Within r2SCAN+rVV10 with HSE06 band edges, Se vacancy in monoclinic InSe (C2/m) (in the growth that favours it most) is found to have a formation energy with Fermi level at valence band top (charge +2) of 0.09 eV, a formation energy with Fermi level at valence band top (charge +1) of 0.77 eV and a formation energy with Fermi level at valence band top (charge 0) of 1.18 eV. Ag2 Cd1 Se2 Si1 Te2(110) (C2) (terminated by a half-occupied layer of Cd, with Te beneath, from the bulk band edges) was studied in r2SCAN+rVV10, where its electron affinity equals 4.41 eV. Within r2SCAN with HSE06 band edges, a Zr dopant on a La site (Zr_{La}) in orthorhombic LaTaO4 (remark: further charges may be stable; The perfect crystal gains by a distortion that a defect or a carrier set off in another calculation, so it is probably unstable at 0 K, and these numbers are for the undistorted form) is found to have a unpaired electrons (charge +1) of 0.00 and a unpaired electrons (charge 0) of 1. Within r²SCAN, the neutral O vacancy (V_{O}) in Ba2 Hf1 O4 (I4/mmm) (4e (0, 0, 0.16), O-rich environment) is found to have a unrelaxed formation energy of 6.83 eV and a change of net moment of 0.0 μB. Within HSE, a F dopant on an O site (F_{O}) in Ba1 C2 Mg1 O6 (R-3) (remark: further charges may be stable) is found to have a transition level above valence band (+1/-1) of 3.43 eV and a transition level below conduction band (+1/-1) of 2.83 eV. Substitutional Au next to substitutional Sb (Au_{Si}–Sb_{Si}) in diamond cubic Si was studied in r²SCAN, where its binding energy (positive if they attract) (Au_Si(0) + Sb_Si(+1) → Au_Si–Sb_Si(+1)) equals 0.15 eV and its binding energy (positive if they attract) (Au_Si(-1) + Sb_Si(+1) → Au_Si–Sb_Si(0)) equals 0.60 eV. Te on Sb's site in zinc-blende GaSb (F-43m) (in the growth that favours it most) was studied in r2SCAN+rVV10 with HSE06 band edges (remark: further charges may be stable), where its formation energy with Fermi level at valence band top (charge +1) equals 0.14 eV, its formation energy with Fermi level at valence band top (charge 0) equals 1.01 eV and its formation energy with Fermi level at valence band top (charge -1) equals 2.59 eV. Within r2SCAN+rVV10 with HSE06 band edges, In on the Sr site (In_{Sr}) in In2 P4 Sr3 (Pnnm) (position 2a, x/a = 0, y/b = 0, z/c = 0) is found to have a unpaired electrons (charge +1) of 0.00, a unpaired electrons (charge 0) of 1 and a unpaired electrons (charge -1) of 0.00. Within r²SCAN, Cu2 Gd1 O4(110) (C2/c) (terminated by a half-occupied layer of Cu, with GdO beneath, from the bulk band edges) is found to have an ionization energy of 5.30 eV. Cd2 Se1 Te2 Zn1 (Cmc21) was studied in r2SCAN+rVV10, where its energy of formation equals -0.59 eV/atom. Within r²SCAN, a random alloy of Pt3In0.75Zr0.25 (Pm-3m) is found to have a mean nearest neighbour distances (Pt–In) of 2.85 Å and a mean nearest neighbour distances (Pt–Zr) of 2.82 Å. Within r²SCAN, a randomly mixed alloy of Ni2.25Fe0.75P (I-4) is found to have a mixing energy of 22.5 meV/atom, an interaction parameter of 0.160 eV per shared site, a net spin moment of 0.53 μB/atom, a density of 7.80 g/cm³ and a volume above Vegard's law of 0.9 %. Within HSE, a Cr dopant on a Ca site (Cr_{Ca}) in Ba3 Ca2 N6 Si2 (C2/c) is found to have a transition level above valence band (+2/+1) of 0.81 eV, a transition level below conduction band (+2/+1) of 1.82 eV, a transition level above valence band (+1/0) of 1.25 eV, a transition level below conduction band (+1/0) of 1.39 eV, a transition level above valence band (0/-1) of 2.46 eV and a transition level below conduction band (0/-1) of 0.17 eV. Sn on Ga's site in MgGa2SiN4 (I-42m) was studied in r2SCAN with HSE06 band edges (remark: further charges may be stable), where its unpaired electrons (charge +1) equals 0.00 and its unpaired electrons (charge 0) equals 1. Within r2SCAN with HSE06 band edges, F on O's site in Mg2GeO4 (Imma) (site 8h at 0 0.01 0.22, in the growth that favours it most) is found to have a formation energy with Fermi level in mid gap of -0.19 eV. Within r²SCAN, C1 Ta2 Zr1(110) (Cmmm) (terminated by a half-occupied layer of Zr, with Ta beneath) is found to have an outer atoms move out from slab middle (Zr) of -0.24 Å.